First-principles data

compound; space group; theory; bulk modulus [GPa]
cubic Y3Rh8Ga3; Pm-3m; DFT-r2SCAN; 130